triclinic Bi<sub>4</sub>O<sub>7</sub> (010) with a monoclinic GdNbO<sub>4</sub> (22-1) overlayer; r2SCAN+rVV10; work of separation 1.22 J/m²; shortest distance across 2.31 Å; interface dipole 1.70 eV
CuPd(110) on Mo2B(101) (CuAl2 structure); r2SCAN+rVV10; work of separation 4.18 J/m²; work of adhesion (at most twice the metal's surface energy) 3.90 J/m²; contact angle 0 degrees; spacing 1.87 Å
Cu (111)/N-terminated tungsten carbide-structured TaN (0001); r2SCAN+rVV10; work of separation 2.97 J/m²; work of adhesion (at most twice the metal's surface energy) 2.97 J/m²; contact angle 53 degrees; spacing 1.59 Å
Al(001) on N-ended Ta2N(−12−11) (ε-Fe2N structure); r2SCAN+rVV10 (remark: this method failed its lab check); work of separation 2.71 J/m²; work of adhesion (at most twice the metal's surface energy) 2.39 J/m²; contact angle 0 degrees